Computed values

Task: estimate the PBEsol on r2SCAN geometries result for a Cd atom occupying a W lattice site in WC (No. 187) (remark: not checked against measurements).
Answer: dissolution energy of Cd with elemental bulk Cd and W as reference states 6.11 eV